Calculated properties

Within r²SCAN+rVV10, a-La0.39Ti0.37Si0.24O1.8 (remark: a learned potential made the glass; this method failed its lab check; its conductivities tend to be low) is found to have a Allen-Feldman thermal conductivity at 300 K of 0.744 W/(m K) and a thermal diffusivity at 300 K of 0.336 mm²/s.

a-Ta0.51Te0.49O2.25 was studied in r²SCAN+rVV10 (remark: a learned potential made the glass; this method failed its lab check; its conductivities tend to be low), where its Allen-Feldman thermal conductivity at 300 K equals 0.570 W/(m K) and its thermal diffusivity at 300 K equals 0.271 mm²/s.

Within r²SCAN+rVV10, a-Se0.87Sn0.13 (remark: a learned potential made the glass; this method failed its lab check; its conductivities tend to be low) is found to have a Allen-Feldman thermal conductivity at 300 K of 0.129 W/(m K) and a thermal diffusivity at 300 K of 0.102 mm²/s.

a-Se0.29Te0.25Ge0.23Sb0.23 was studied in r²SCAN+rVV10 (remark: a learned potential made the glass; this method failed its lab check; its conductivities tend to be low), where its Allen-Feldman thermal conductivity at 300 K equals 0.153 W/(m K) and its thermal diffusivity at 300 K equals 0.119 mm²/s.

a-Hf0.53Al0.39Ti0.08O1.8 was studied in r²SCAN+rVV10 (remark: a learned potential made the glass; this method failed its lab check; its conductivities tend to be low), where its Allen-Feldman thermal conductivity at 300 K equals 0.900 W/(m K) and its thermal diffusivity at 300 K equals 0.350 mm²/s.

Within r²SCAN+rVV10, a-Sn0.65Zn0.35Ox (remark: a learned potential made the glass; this method failed its lab check; its conductivities tend to be low) is found to have a Allen-Feldman thermal conductivity at 300 K of 0.818 W/(m K) and a thermal diffusivity at 300 K of 0.319 mm²/s.

Within r²SCAN+rVV10, amorphous aluminum silicon oxynitride (Si/(Al+Si) = 0.06, N/(N+O) = 0.28) (remark: a learned potential made the glass; this method failed its lab check; its conductivities tend to be low) is found to have a Allen-Feldman thermal conductivity at 300 K of 1.49 W/(m K) and a thermal diffusivity at 300 K of 0.628 mm²/s.

amorphous Ge22As14Se53Te11 was studied in r²SCAN+rVV10 (remark: a learned potential made the glass; this method failed its lab check; its conductivities tend to be low), where its Allen-Feldman thermal conductivity at 300 K equals 0.139 W/(m K) and its thermal diffusivity at 300 K equals 0.110 mm²/s.

amorphous Hf51Al34La15 oxide was studied in r²SCAN+rVV10 (remark: a learned potential made the glass; this method failed its lab check; its conductivities tend to be low), where its Allen-Feldman thermal conductivity at 300 K equals 0.797 W/(m K) and its thermal diffusivity at 300 K equals 0.325 mm²/s.

amorphous Zr68Hf16Y16 oxide was studied in r²SCAN+rVV10 (remark: a learned potential made the glass; this method failed its lab check; its conductivities tend to be low), where its Allen-Feldman thermal conductivity at 300 K equals 0.991 W/(m K) and its thermal diffusivity at 300 K equals 0.395 mm²/s.

a-Hf0.5Si0.45Ta0.05O2.02 was studied in r²SCAN+rVV10 (remark: a learned potential made the glass; this method failed its lab check; its conductivities tend to be low), where its Allen-Feldman thermal conductivity at 300 K equals 0.609 W/(m K) and its thermal diffusivity at 300 K equals 0.290 mm²/s.

a-Ge0.39Te0.39As0.22 was studied in r²SCAN+rVV10 (remark: a learned potential made the glass; this method failed its lab check; its conductivities tend to be low), where its Allen-Feldman thermal conductivity at 300 K equals 0.161 W/(m K) and its thermal diffusivity at 300 K equals 0.119 mm²/s.

a-Si0.51Li0.34Ge0.15O1.49 was studied in r²SCAN+rVV10 (remark: a learned potential made the glass; this method failed its lab check; its conductivities tend to be low), where its Allen-Feldman thermal conductivity at 300 K equals 0.891 W/(m K) and its thermal diffusivity at 300 K equals 0.421 mm²/s.

a-Al0.45Si0.35Ti0.13Ba0.07O1.7 was studied in r²SCAN+rVV10 (remark: a learned potential made the glass; this method failed its lab check; its conductivities tend to be low), where its Allen-Feldman thermal conductivity at 300 K equals 0.903 W/(m K) and its thermal diffusivity at 300 K equals 0.444 mm²/s.

Within r²SCAN+rVV10, a-Nb0.54Hf0.46O2.27 (remark: a learned potential made the glass; this method failed its lab check; its conductivities tend to be low) is found to have a Allen-Feldman thermal conductivity at 300 K of 0.743 W/(m K) and a thermal diffusivity at 300 K of 0.324 mm²/s.

Within r²SCAN+rVV10, a-Al0.67Si0.16Ba0.12Sr0.05O1.5 (remark: a learned potential made the glass; this method failed its lab check; its conductivities tend to be low) is found to have a Allen-Feldman thermal conductivity at 300 K of 0.948 W/(m K) and a thermal diffusivity at 300 K of 0.455 mm²/s.

Within r²SCAN+rVV10, a-Si0.58La0.16Ti0.15B0.11O1.86 (remark: a learned potential made the glass; this method failed its lab check; its conductivities tend to be low) is found to have a Allen-Feldman thermal conductivity at 300 K of 0.683 W/(m K) and a thermal diffusivity at 300 K of 0.361 mm²/s.

a-Se0.54Sb0.27S0.1In0.09 was studied in r²SCAN+rVV10 (remark: a learned potential made the glass; this method failed its lab check; its conductivities tend to be low), where its Allen-Feldman thermal conductivity at 300 K equals 0.172 W/(m K) and its thermal diffusivity at 300 K equals 0.127 mm²/s.

a-Ge0.35Te0.34S0.31 was studied in r²SCAN+rVV10 (remark: a learned potential made the glass; this method failed its lab check; its conductivities tend to be low), where its Allen-Feldman thermal conductivity at 300 K equals 0.146 W/(m K) and its thermal diffusivity at 300 K equals 0.114 mm²/s.

a-Se0.52As0.42Sb0.06 was studied in r²SCAN+rVV10 (remark: a learned potential made the glass; this method failed its lab check; its conductivities tend to be low), where its Allen-Feldman thermal conductivity at 300 K equals 0.151 W/(m K) and its thermal diffusivity at 300 K equals 0.111 mm²/s.

Within r²SCAN+rVV10, a-Si0.54Na0.3Al0.16O1.47 (remark: a learned potential made the glass; this method failed its lab check; its conductivities tend to be low) is found to have a Allen-Feldman thermal conductivity at 300 K of 0.843 W/(m K) and a thermal diffusivity at 300 K of 0.438 mm²/s.

a-Zr0.35Te0.65O2 was studied in r²SCAN+rVV10 (remark: a learned potential made the glass; this method failed its lab check; its conductivities tend to be low), where its Allen-Feldman thermal conductivity at 300 K equals 0.580 W/(m K) and its thermal diffusivity at 300 K equals 0.275 mm²/s.

a-Al0.82Si0.18O1.59 was studied in r²SCAN+rVV10 (remark: a learned potential made the glass; this method failed its lab check; its conductivities tend to be low), where its Allen-Feldman thermal conductivity at 300 K equals 1.38 W/(m K) and its thermal diffusivity at 300 K equals 0.586 mm²/s.

Within r²SCAN+rVV10, a-C-Si-N (28 at.% Si and 18 at.% N, balance C, density 2.683 g/cm³) (remark: a learned potential made the glass; the alloy has partly unmixed; this method failed its lab check; its conductivities tend to be low) is found to have a Allen-Feldman thermal conductivity at 300 K of 1.32 W/(m K) and a thermal diffusivity at 300 K of 0.670 mm²/s.

Within r²SCAN+rVV10, a-As-Se-Ge (40 at.% Se and 20 at.% Ge, balance As) (remark: a learned potential made the glass; this method failed its lab check; its conductivities tend to be low) is found to have a Allen-Feldman thermal conductivity at 300 K of 0.165 W/(m K) and a thermal diffusivity at 300 K of 0.118 mm²/s.

Within r²SCAN+rVV10, amorphous hafnium aluminum oxynitride (Al/(Hf+Al) = 0.4, N/(N+O) = 0.41) (remark: a learned potential made the glass; this method failed its lab check; its conductivities tend to be low) is found to have a Allen-Feldman thermal conductivity at 300 K of 0.779 W/(m K) and a thermal diffusivity at 300 K of 0.320 mm²/s.

amorphous Hf61Zr32Y7 oxide was studied in r²SCAN+rVV10 (remark: a learned potential made the glass; this method failed its lab check; its conductivities tend to be low), where its Allen-Feldman thermal conductivity at 300 K equals 0.888 W/(m K) and its thermal diffusivity at 300 K equals 0.347 mm²/s.

Within r²SCAN+rVV10, a-Se0.52Si0.4Te0.08 (remark: a learned potential made the glass; this method failed its lab check; its conductivities tend to be low) is found to have a Allen-Feldman thermal conductivity at 300 K of 0.167 W/(m K) and a thermal diffusivity at 300 K of 0.142 mm²/s.

Within r²SCAN+rVV10, a-Zn0.46In0.26Hf0.15Ga0.13O1.34 (remark: a learned potential made the glass; this method failed its lab check; its conductivities tend to be low) is found to have a Allen-Feldman thermal conductivity at 300 K of 0.799 W/(m K) and a thermal diffusivity at 300 K of 0.301 mm²/s.

Within r²SCAN+rVV10, amorphous silicon lanthanum oxynitride (La/(Si+La) = 0.33, N/(N+O) = 0.39) (remark: a learned potential made the glass; this method failed its lab check; its conductivities tend to be low) is found to have a Allen-Feldman thermal conductivity at 300 K of 0.708 W/(m K) and a thermal diffusivity at 300 K of 0.357 mm²/s.

a-Hf0.47Zr0.28Ta0.13Al0.12O2 was studied in r²SCAN+rVV10 (remark: a learned potential made the glass; this method failed its lab check; its conductivities tend to be low), where its Allen-Feldman thermal conductivity at 300 K equals 0.847 W/(m K) and its thermal diffusivity at 300 K equals 0.340 mm²/s.

a-Te0.37Se0.28Ge0.2Sb0.15 was studied in r²SCAN+rVV10 (remark: a learned potential made the glass; this method failed its lab check; its conductivities tend to be low), where its Allen-Feldman thermal conductivity at 300 K equals 0.137 W/(m K) and its thermal diffusivity at 300 K equals 0.112 mm²/s.